Calculated properties

Formula  Symmetry  System  Functional  Remark  Surface energy per unit area [J m⁻²]
hexagonal Zn(OH)Cl(11-22) surface  P63mc, No. 186  -  r²SCAN+rVV10  -  0.5
monoclinic ordered SiTe0.5S0.5(10-1) surface  P21/m, No. 11  -  r2SCAN meta-GGA  perhaps lowered by a distortion  0.0
NaNb3O8  P21/c  (10-1) surface  r2SCAN meta-GGA  -  1.0
Ba6Ag2Zn  Fmmm  (001) surface  r2SCAN meta-GGA  -  0.4
orthorhombic TiW(110) surface  Cmmm, No. 65  -  r2SCAN meta-GGA  -  2.8
inverse spinel NiGa2O4(211) surface  Imma, No. 74  -  r²SCAN+U  may be polar  1.7
monoclinic Ca4Au5Ge3(201) surface  Cm, No. 8  -  r2SCAN meta-GGA  -  0.9
orthorhombic Na2PtO2(011) surface  Immm, No. 71  -  r2SCAN meta-GGA  -  0.6